Calculated properties

K2MnI5Cl (I4mm) was studied in N12, where its average volume per atom equals 37.1 Å3/atom.
indium titanate (In2TiO5) (Cmcm) was studied in r2SCAN meta-GGA, where its calculated largest gap near EF equals 3.177 eV and its calculated occupied-unoccupied gap equals 3.177 eV.